Computed values

BeTl2GeTe4 (I-42m) by PET-OMat-S (machine-learned potential) -> volume 30.9 Å³/atom
(010) YAlN2 surface (#33), 3.5 Å thin film by sX-LDA -> electron affinity 2.06 eV
Ca2Pd4InSn (#164), neutral Va_Sn center, 32-atom simulation cell, with respect to the elemental phases by PBEsol (remark: doubtful) -> formation energy 2.92 eV
Ru2CoAl3 (P4/mmm), (101) surface, 13.9 Å film by PBEsol -> mean distance to the nearest neighbour 2.487 Å, distance between the film's outermost nuclei 12.69 Å, shortest distance between two atoms 2.384 Å